Simulation summary

According to rev-vdW-DF2, SiI_ads → I_ads + Si_ads on tetragonal-phase MoSi2(112), Si-terminated has a r(Si···I) of the scissile bond in the transition structure of 2.60 Å, a magnitude of the TS imaginary frequency with the slab atoms held fixed of 27 cm^-1, a q_Bader(ads) at the TS of -0.15 e and a ΔE_ZPE‡ for the forward reaction of 0.00 eV.